DFT results

- rubidium silver bismuth chloride (Rb2AgBiCl6) (I4/m, No. 87), (100) surface, 7.3 Å film: r²SCAN ionization potential (IP) 6.6 eV